orthorhombic Ta₂NbCo₆Cu₃ [Immm] by hybrid DFT (HSE06) → calculated bandgap 0.00 eV
RbZnSb [P-6m2], on the lattice of RbZnAs by TASK → calculated bandgap 1.20 eV
tetragonal MgCdSi₂As₄ [I4̄], +2.4% axial strain along [110] at fixed cross-section by DFT (PBEsol) → lowest optical-branch frequency at the BZ center (negative for an imaginary mode) 57.92 1/cm
tetragonal Co₄Al₃Si [P4/mmm] by DFT (r2SCAN) → lowest optical-branch frequency at the BZ center (negative for an imaginary mode) -36.79 1/cm